Simulation summary

| compound | symmetry | case | functional | remark | result |
|---|---|---|---|---|---|
| YPdGa<sub>2</sub> | Cmcm | Cd dopant on a Ga site, substituted fraction x = 1/16 | r2SCAN meta-GGA | - | a-axis lattice constant 4.412 angstrom; b 10.13 angstrom; unit-cell edge length c 6.634 angstrom; mean dopant-site bond length (CN = 5) 2.747 angstrom; volume change per atom 1.125 % |
| magnesium germanium phosphide | Fdd2 | - | N12-SX | - | photon energy at which the absorption coefficient reaches 10 μm⁻¹ 3.089 eV; power reflection coefficient at 589 nm 26.35 %; index of refraction at 589 nm 3.110; absorption index k at 589 nm 0.000; index of refraction at 193 nm 2.124; absorption index k at 193 nm 2.589 |
| RbBe2F5 | C2 | neutral H interstitial, 32-atom cell | r2SCAN meta-GGA | - | calculated maximum gap around the Fermi energy 4.488 eV; calculated energy of the lowest unoccupied state relative to the highest occupied state 4.488 eV |
| MoMnNi<sub>14</sub> | P4/mmm | - | r2SCAN meta-GGA | - | a-axis lattice constant 4.990 angstrom; unit-cell edge length c 7.055 angstrom |
| TaVMn<sub>2</sub>Ir<sub>2</sub>Al<sub>2</sub> | P-4m2 | neutral Mn-on-vanadium antisite defect, 32-atom supercell | r2SCAN meta-GGA | doubtful | average outward displacement of the defect's nearest neighbors 0.008 angstrom; maximum atomic displacement in the host lattice 0.027 angstrom |
| lanthanum niobate | I4<sub>1</sub>/a | Ce dopant on a La site, doped with 25% cerium | DFT-LDA | - | total magnetization of the cell 1 Bohr magnetons; maximum atom-resolved spin moment 0.855 Bohr magnetons |
| AuAl<sub>8</sub> (110) surface | I4/mmm | 12.0 Å slab | GAM | - | vacuum work function 4.4 eV |
| TiW<sub>5</sub>Cu<sub>2</sub> | P-4m2 | - | HSE12s | - | calculated E<sub>gap</sub> 0.0 eV |
| WPd4 | I4/m | (001) surface, 3.8 Å film | r2SCAN+SOC | - | N(E) within ~0.2 eV of E<sub>F</sub> 1.029 states/eV per atom |
| HgC<sub>4</sub>N<sub>2</sub>H<sub>4</sub>Br<sub>2</sub> | C2/m | neutral C vacancy, relative to the pure elements, supercell of 26 atoms | r2SCAN+D3(BJ) | doubtful: the cell's symmetry or starting geometry may have kept it from a lower structure | E<sub>f</sub> 2.9 eV |
| VMo (101) surface | P4/nmm | 10.9 Å slab | r2SCAN meta-GGA | - | vacuum work function 4.2 eV |
| ordered CdS<sub>0.5</sub>Se<sub>0.5</sub> (100) surface | Pmmn | 7.8 Å slab | N12-SX | doubtful: this k-mesh is coarse for a metal | electron affinity 4.5 eV |
| Y<sub>5</sub>Ru<sub>2</sub>Ga | Fmmm | Al dopant on a Ga site, substituted fraction x = 1/4 | HSE06 hybrid DFT | - | N(E) within ~0.4 eV of E<sub>F</sub> 0.597 states/eV per atom |
| palladium selenite | - | P dopant on an O site (3-fold site) in a sheet, substituted fraction x = 1/18 | vdW-DF-C09 | doubtful | electron affinity 4.4 eV |
| MnAu<sub>8</sub>Cu<sub>2</sub> | - | film, in (110) orientation,, about 8 Å thick, orientation given in the ordered crystal's axes, with silver in place of the outermost gold | WC | doubtful | spin polarization near the Fermi level -10.20 % |
| CdI2-type zirconium ditelluride | - | Ti dopant on a Zr site, substituted fraction x = 1/9 | rev-vdW-DF2 | - | substitution energy E<sub>sub</sub> 0.7 eV |
| Mg6Si2N | Fm-3m | (111) surface, 19.5 Å film | r2SCAN meta-GGA | - | N(E) within ~0.2 eV of E<sub>F</sub> 0.302 states/eV per atom |
| Zr2Ti2Se5Te3 | P1 | neutral Ti vacancy, 36-atom cell, from the pure elements | mBEEF | doubtful: it includes the strain energy of another functional's geometry | E<sub>f</sub> 4.8 eV |
| KNaCu2Te2 | P-3m1 | (11-20) surface, 4.4 Å film | r2SCAN+SOC | doubtful: it includes the strain energy of another functional's geometry | surface energy per unit area 0.4 J/m2 |
| RuCu3Al4 | P4/mmm | Si substituting for Al, 1 in 16 | MACE-MPA-0 (machine-learned potential) | - | substitution energy E<sub>sub</sub> 0.8 eV |
| Nb<sub>5</sub>Si<sub>2</sub>P | Fmmm | As dopant on a P site, substituted fraction x = 1/4 | r2SCAN meta-GGA | - | N(E) within ~0.4 eV of E<sub>F</sub> 0.489 states/eV per atom |
| Ag<sub>2</sub>Te<sub>3</sub> (010) surface | Immm | 4.3 Å slab | MS-PBEl | - | vacuum work function 4.0 eV |
| ZrCu<sub>5</sub>Al<sub>7</sub> | C2 | neutral Al-on-Cu antisite defect (next to 6 Al and 4 Cu), relative to the pure elements, supercell of 26 atoms | MACE-MPA-0 (machine-learned potential) | - | E<sub>f</sub> 0.5 eV |
| VCu<sub>5</sub>Al<sub>2</sub> | Pmmm | neutral Al vacancy (site 2 of 2), relative to the pure elements, supercell of 32 atoms | HSE06 hybrid DFT | doubtful: it includes the strain energy of another functional's geometry | E<sub>f</sub> 2.4 eV |